DFT results

Formula  Symmetry  Method  Volume per atom [Å3/atom]
Nb4AlC2S  P-6m2  DFT-r2SCAN  14.2
monoclinic AsP2Sb3Th6  C2/m, monoclinic  r2SCAN+rVV10  28.7